DFT results

- ordered MgSi0.5Ge0.5N2 (Pc): PBE+D3 (remark: doubtful: it includes the strain energy of another functional's geometry) alloy formation enthalpy from the Pna21 parent compounds MgGeN2 and MgSiN2 4.389 meV/atom